At the HSE06 level, Mg₄STe₃ (Cm) shows a calculated band gap of 2.80 eV.